{"formula": "initially bare CoSi2(111), ending in a Si-Co-Si trilayer, after adsorbing 24.6 O per nm²", "case": "reaction 1/2 O2(g) → O(surface), 1.10 nm² cell", "xc": "r²SCAN+rVV10", "remark": "not checked against measurements; a rebuilt layer, which a real surface needn't reach; the slab may be too thin", "avg. reaction energy, zero to current coverage [eV]": -4.19, "average ΔE of reaction over the coverage range from 16.4 per nm² to the present coverage [eV]": -4.06}
{"formula": "NiI2* → NiI* + I* on the Al-terminated NiAl(100) surface", "xc": "optB88-vdW//rev-vdW-DF2", "remark": "this method puts whole depositions too far uphill", "reaction energy at infinite separation of the adsorbed species [eV]": -0.17}
{"formula": "Ti2CN", "sg": "I4_1/amd", "case": "Pd_N center, alloy with ordered site occupancies", "xc": "DFT-r2SCAN", "remark": "not checked against measurements", "E_sol(Pd) vs. bulk Pd and N2 [eV]": 6.58}
{"formula": "gaseous TaClBr4", "case": "name: tetrabromochlorotantalum", "xc": "CCSD(T)//ωB97X-D3(BJ)", "remark": "not checked against measurements", "IE_v [eV]": 10.19, "adiabatic ionization energy (AIE) including structural rearrangement of the cation [eV]": 9.38, "VEA [eV]": 2.47, "EA_adiab [eV]": 2.80, "VDE of the anion [eV]": 2.92}
{"formula": "reactant complex of the gas-phase ligand exchange SiH(N(CH3)2)3 + Zn(C2H5)2 → Si(CH2CH3)(N(CH3)2)3 + ZnH(C2H5)", "case": "spin singlet", "xc": "ωB97X-D3(BJ)", "Zn–H distance (bond formed in the reaction) [angstrom]": 3.30, "Mayer bond order for the zinc–hydrogen bond established in the course of the reaction": 0.00}
{"formula": "bare Ru(0001) surface", "case": "band of the skeletal bend at CH bonded to two C and Ru (mixed with the bend of CH bonded to two C and Ru; the highest in wavenumber of 4 such; 2 modes per cell) at the reacting site after the step RuCp2 → C10H9Ru* + H* (RuCp2 dissociates at a C-H bond of a ring), simulation cell of 1.0 nm²", "xc": "r²SCAN+rVV10", "remark": "such values missed their lab check in r2SCAN+rVV10; the product may have lower forms", "harmonic vibrational frequency (intensity-weighted average) [1/cm]": 841}
{"formula": "cuprite Cu2O", "case": "H_i-Na_Cu pair, q = +1", "xc": "DFT-r2SCAN", "remark": "such values missed their lab check, which had only other elements", "initial-state shift in Cu 2p core-electron binding energy (ΔCEBE) from its perfect-crystal value, for a single atom 2.7 Å from the defect center [eV]": 0.45, "initial-state shift in Cu 2p core-electron binding energy (ΔCEBE) from its perfect-crystal value, for a single atom 2.8 Å from the defect center [eV]": 0.53, "initial-state Cu 2p core-level binding-energy shift relative to the perfect crystal (single atom 3.1 Å from the defect center, lower value of the 2 inequivalent sites at that distance) [eV]": 0.34, "initial-state Cu 2p core-level binding energy shift relative to the pristine crystal for an atom 3.1 Å from the defect center (higher value of 2 inequivalent site types at that distance) [eV]": 0.47, "average initial-state Cu 2p core-level shift (CLS, binding-energy scale) from pristine bulk for 2 atoms in the shell 3.2 Å from the defect center, lower in value of the shell's 2 environments [eV]": 0.42, "initial-state Cu 2p core-level binding energy shift relative to the pristine crystal for an atom 3.2 Å from the defect center (higher value of 2 inequivalent site types at that distance) [eV]": 0.53}
{"formula": "bixbyite In2O3", "sg": "Ia-3", "case": "Pd_In center, charge 0, spin 1/2, on the In site with 6 O at a mean 2.18 Å, about Ci symmetry, nucleus: O with 1 Pd at 2.06 Å and 3 In at 2.18 to 2.24 Å, 2.06 Å from the atom with the most spin, mean of 2 alike", "xc": "DD-PBE0 on HSE06 geometries", "¹⁷O isotropic hyperfine coupling constant [MHz]": -13.1, "¹⁷O anisotropic HFCC A_aniso (A∥ = A_iso + 2A_aniso) [MHz]": -3.02, "oxygen-17 quadrupole coupling constant (QCC) [MHz]": -4.38, "net spin within the atom's Voronoi cell [electrons]": 0.014}